Simulation summary

monoclinic Bi₂AlS₄Br [C2/m]; r2SCAN+rVV10 shifted to the HSE06 gap; static index of refraction (electronic only): 2.89; ε_∞: 8.34; real refractive index (589 nm): 3.17; long-wavelength Δn: 0.221; birefringence at a wavelength of 589 nm: 0.266; direct optical absorption onset E_onset at 1 μm⁻¹: 2.75 eV